formula & symmetry & theory & energy of mixing from Ag2HgSnS2Se2 and Ag2HgSnS2Te2 in the C2 structure [meV/atom] \\
\hline
Ag$_2$HgSnS$_2$TeSe & #1 & r²SCAN+D3(BJ) & 1.686 \\